Calculated properties

Compound, Space group, Case, Theory, Remark, Isotropic ¹⁷⁷Hf hyperfine coupling a [MHz], Axial ¹⁷⁷Hf hyperfine coupling b (A∥ = a + 2b) [MHz]
monoclinic hafnium dioxide, P21/c, "silicon substituting for hafnium, charge +1, spin 1/2, about C1 symmetry, nucleus: Hf with 7 O at 2.02 to 2.39 Å, 2.07 Å from the atom with the most spin", DD-PBE0 on HSE06 geometries, the isotropic part lacks core polarization, -22.1, -0.94